amorphous SiO2 with 4.1 OH per nm², band of the O-H stretch of hydrogen-bonded OH bonded to Si (the lower in wavenumber of 2 such; one mode per cell) at the reacting site after the step O-H* + O-Hf(C5H5)(NMe2)2* → (O)2Hf(C5H5)(NMe2)* + HNMe2 (earlier: HfCp(NMe2)3 binds at O-H and loses NMe2 as HNMe2), 1.5 nm² cell by r²SCAN+rVV10 (remark: such values missed their lab check in r2SCAN+rVV10; one small patch, and a learned potential made the glass; the product may have lower forms; rough for a hydrogen-bonded group) → anharmonic frequency (Morse estimate) 2870 1/cm